First-principles data

Compound; Symmetry; Theory; Result
BaSrAgAu; F-43m; DFT-r2SCAN; "mean Bader atomic volume of barium 27.8 Å3; mean Bader atomic volume of strontium 21.4 Å3; mean Bader atomic volume of silver 35.1 Å3; mean Bader atomic volume of gold 38.5 Å3"
cubic PdNaH3; Pm-3m; DFT-r2SCAN; "mean Bader atomic volume of sodium 8.2 Å3; mean Bader atomic volume of palladium 19.0 Å3; mean Bader atomic volume of hydrogen 6.2 Å3"
triclinic C22H36MnN6O12; P-1; r2SCAN+rVV10; "mean Bader atomic volume of nitrogen 12.4 Å3; mean Bader atomic volume of hydrogen 5.4 Å3; mean Bader atomic volume of manganese 10.7 Å3; mean Bader atomic volume of carbon 7.5 Å3; mean Bader atomic volume of oxygen 17.2 Å3"
rhombohedral Au3Mg4; R-3m; DFT-r2SCAN; "mean Bader atomic volume of magnesium 6.5 Å3; mean Bader atomic volume of gold 36.0 Å3"
orthorhombic CuCsF5; Immm; DFT-r2SCAN; "mean Bader atomic volume of cesium 33.5 Å3; mean Bader atomic volume of copper 6.4 Å3; mean Bader atomic volume of fluorine 14.3 Å3"
monoclinic AlNb4Ta; C2/m; DFT-r2SCAN; "mean Bader atomic volume of tantalum 19.0 Å3; mean Bader atomic volume of niobium 18.0 Å3; mean Bader atomic volume of aluminum 15.9 Å3"
orthorhombic AlNi3Ca3; Cmcm; DFT-r2SCAN; "mean Bader atomic volume of calcium 15.0 Å3; mean Bader atomic volume of nickel 26.1 Å3; mean Bader atomic volume of aluminum 17.0 Å3"
monoclinic Sr3AsI3; P2_1/m; r2SCAN+rVV10; "mean Bader atomic volume of strontium 20.7 Å3; mean Bader atomic volume of arsenic 46.7 Å3; mean Bader atomic volume of iodine 54.8 Å3"